DFT results

Boltzmann equation in r²SCAN gives orthorhombic Na2MnCl4 (sodium manganese chloride) (space group Pbam, no. 55) (remark: without scattering by spins) a ratio of largest to smallest principal lattice thermal conductivity at room temperature from the phonon Boltzmann equation at the r²SCAN level of 1.65, a minimum over directions of the lattice thermal conductivity κl at room temperature from r2SCAN Boltzmann transport of 0.90 W m⁻¹ K⁻¹ and an average lattice thermal conductivity at room temperature (r2SCAN) of 1.1 W m⁻¹ K⁻¹.
Boltzmann equation in r²SCAN predicts that Cu2ZnSiTe2Se2 (space group C2) has a fraction of the phonon thermal conductivity carried by interband tunneling at room temperature (r2SCAN BTE) of 1.43 %, a ratio of largest to smallest principal lattice thermal conductivity at room temperature from the phonon Boltzmann equation at the r²SCAN level of 1.17, a minimum over directions of the lattice thermal conductivity κl at room temperature from r2SCAN Boltzmann transport of 5.19 W m⁻¹ K⁻¹, a mean relative phonon linewidth at room temperature (r2SCAN) of 1.7 % and an isotropic average of the lattice thermal conductivity tensor at room temperature (Boltzmann transport, r2SCAN meta-GGA) of 5.75 W m⁻¹ K⁻¹.